DFT results

| Crystal | Case | Theory | Remark | Result |
|---|---|---|---|---|
| bare Ru(0001) | reaction Ru(tmm)(CO)3 → C7H5O3Ru* + H* (by C-H scission; Ru(tmm)(CO)3 = tricarbonyl(trimethylenemethane)ruthenium) at a full inhibitor layer of acetylacetone (enol) (bound by Hacac → C5H7O2* + ½ H2; 2.5 per nm²), less one molecule per cell,, 1.57 nm² cell | r²SCAN+rVV10 | - | TS bond length of the reacting C–H pair 1.61 Å; TS bond length of the reacting H–Ru pair 1.64 Å; TS bond length of the reacting C–Ru pair 2.08 Å |
| bare W(110) | reaction Mo(C6H6)2 → C12H11Mo* + H* (by C-H scission) at a full inhibitor layer of aniline (bound by aniline → C6H6N* + ½ H2; 2.0 per nm²), 1.48 nm² cell | r²SCAN+rVV10 | a spectator ligand has slipped on or left its metal; an unconfirmed saddle; other bonds change too | TS bond length of the reacting C–H pair 1.57 Å; TS bond length of the reacting H–W pair 1.82 Å; TS bond length of the reacting C–W pair 2.03 Å |